Simulation summary

compound  symmetry  case  method  remark  substitution energy E_sub [eV]
monoclinic ordered SnS1.2Se0.8  Cm  Ga replacing Sn (next to 6 S), substitution level 1/10  rVV10  doubtful: it relaxed to a cell whose proportions differ from the given one's by over 8%  0.53
trigonal Pd2Ge  P31m  In replacing Ge (site 1 of 2), substitution level 1/9  HSE06  doubtful: it includes the strain energy of another functional's geometry  0.87
monoclinic Sc4GeAsTe2  P2/m  Sb replacing As, substitution level 1/4  r2SCAN+SOC  doubtful: it includes the strain energy of another functional's geometry  1.16
orthorhombic LaTaN2O  Pmc21  Lu replacing La (8-fold site), substitution level 1/8  HSE06  doubtful: it includes the strain energy of another functional's geometry  0.46
monoclinic LaCoC2  Cc  Ni replacing Co, substitution level 1/8  AM05  doubtful: it includes the strain energy of another functional's geometry  0.02
Zr6NO  R32  S substituting for O, 1 in 4  PBEsol  doubtful: a label or description may not fit the structure that was computed  2.59
orthorhombic UCrC2  Pnma  B replacing C (6-fold site), substitution level 1/16  PBEsol  -  0.79
cubic KTaO3 (potassium tantalate)  Pm-3m  Ir replacing Ta, substitution level 1/7  MACE-MPA-0+D3(BJ) (machine-learned potential)  -  8.49